vdW-DF-cx run on I-copper tungsten sulfide finished: volume = 20.8 Å³ per atom
DFT-HSE06 run on Gd3Si2O8Br [Ima2] finished: computed least direct gap = 5.66 eV
r2SCAN with independent particles and HSE06's gap, at long wavelengths run on Li2W2O7 [P-1], gap: HSE06, wavelength: 589, thickness: 500 finished: long-wave refractive index by independent particles = 1.981, long-wave birefringence by independent particles = 0.107
HSE06, on the structure from r2SCAN+U, of the electrons alone, at long wavelengths run on FeSbO4 (iron antimonate) [Cmmm] finished: refractive index = 2.158, birefringence = 0.191